wurtzite AlN with 16.7% Ca and 16.7% Zr on the cation sublattice, stress-free, one quasi-random Al32Ca8Zr8N48 cell, single domain / DFT (LDA) (remark: not checked against measurements) / elastic modulus C11: 265 GPa / elastic modulus C12: 138 GPa / elastic modulus C13: 123 GPa / elastic modulus C33: 207 GPa / elastic modulus C44: 78 GPa
Ga1 In1 O4 Zn1 (space group R3m, No. 160), substitutional Sb impurity at the Ga site, ordered model, neutral / DFT-HSE06 (remark: its small supercell probably lowers the symmetry) / smallest eigenvalue of the on-site force-constant matrix of Sb: 16.0 eV/Å² / intermediate principal value of the onsite force-constant tensor Φii of the antimony atom: 17.0 eV/Å² / on-site force constant of Sb along the stiffest direction: 20.1 eV/Å²